compound	space group	functional	remark	energy relative to the composition-weighted average of Na₂CdBr₄ and Na₂CdCl₄ in their Cmmm forms [meV atom⁻¹]
orthorhombic Na₂CdBr₃Cl	Amm2, orthorhombic	HSE06	doubtful: it includes the strain energy of another functional's geometry	5.399